{"formula": "HCl* on bixbyite Y2O3(111) fluorinated with 3.1 bridging F per nm²", "case": "molecular adsorbate, areal density 0.52 nm⁻²", "xc": "r2SCAN+rVV10", "remark": "at best metastable, as a reacted form is lower in r2SCAN+rVV10", "shortest bond from adsorbate Cl to surface Y [Å]": 3.26, "largest change in Cl-H bond length on adsorption [Å]": 0.009}